DFT results

[PBEsol] MnAl₆ [Cmcm, orthorhombic], -2.4% uniaxial deformation along [010], cell otherwise fixed: calculated band gap = 0.00 eV; vs measured: unstrained MnAl6 (Cmcm): band gap 0 eV (metallic, no gap)
[HSE06] LaPt₂Zn₂ [P4/mmm, tetragonal]: formation energy = -0.94 eV/atom